- InY2Pd3 [No. 123]: r2SCAN average volume per atom 20.2 A^3/atom
- yttrium(III) oxide [No. 206], with the lattice vectors of La2O3: HSE06 calculated minimum direct energy gap 4.887 eV; vs experimental value: unstrained Y2O3 (cubic, Ia-3): band gap = 6.0 eV
- Fe2Pd9Bi [No. 139], at 7.5 gigapascals: SevenNet-0 (machine-learned potential) (remark: not the ground state) average volume per atom 15.2 A^3/atom
- Zr3Ru3Si2Ge [No. 189], P-62m chemical order, 50% hetero-pairs: PET-OMAD-S (machine-learned potential) average volume per atom 15.8 A^3/atom
- ordered In0.25Al0.75As0.5P0.5 [No. 156], under uniaxial strain of -1.5% in the [11-20] direction: DD-PBE0 calculated minimum direct energy gap 2.234 eV
- C5H13Cl3N2Cd [P21]: HSE06+D3 calculated minimum direct energy gap 5.927 eV, reciprocal of the direction-averaged inverse hole effective mass 3.170 m_e
- C12Cl8N4S2 [C2/m], at 1 GPa: HSE06+D3 calculated band gap 1.03 eV
- SrCaZrVO6 [No. 216]: PBEsol net spin moment 0.10 μB/atom
- YbRuIn2 [No. 63]: HSEsol calculated band gap 0.00 eV
- Sr3FeBi2O9 [No. 164]: HSE06 E_f -1.82 eV atom⁻¹
- Mn3Ga [Pmm2]: HSE06 net spin moment 3.10 μB/atom; vs experimental value: Mn3Ga (D022, I4/mmm): saturation moment per atom = 0.26 μB
- La2Co2NiPt [Pmma], Pmma order with 100% unlike pairs: PBEsol density of states within about 0.4 eV of the Fermi energy 0.859 states/eV per atom, spin polarisation near the Fermi level -16.30 %, maximum site-projected spin moment 0.451 Bohr magnetons, total energy with respect to the Pmma configuration with 0% unlike-atom pairs -50.43 meV per atom
- MgGe2O5 [No. 63]: MACE-MPA-0 (machine-learned potential) Hill shear modulus 70.61 GPa, VRH Young's modulus 184.2 GPa, Poisson's ratio (Hill) 0.304, isotropic aggregate VP 7.318 km/s, vt (polycrystal) 3.882 km/s, Debye temperature derived from elastic moduli 579.8 K
- phosphorus [No. 221], at 10 gigapascals: HSE06+D3(BJ) density of states within about 0.2 eV of the Fermi energy 0.235 states/eV per atom, average vF 19.20 10⁵ m/s
- magnesium telluride [No. 136], +1% uniaxial deformation along [100], cell otherwise fixed: HSE06+BSE optical reflectance for 589 nm light 21.61 %, 589 nm refractive index 2.737
- Mg2Sc6O [No. 225], (001) biaxial strain, ε = -3.6%: AM05 calculated band gap 0.00 eV